First-principles data

hexagonal yttrium orthoaluminate, at p = 4 GPa / GGA-PBEsol / relative enthalpy ΔH vs. the R32 polymorph -131.6 meV atom⁻¹
Zn<sub>2</sub>NaBO<sub>3</sub>F<sub>2</sub> (R-3c), at p = 5 GPa / LAK (remark: doubtful: it includes the strain energy of another functional's geometry) / relative enthalpy ΔH vs. the R32 polymorph -0.030 meV atom⁻¹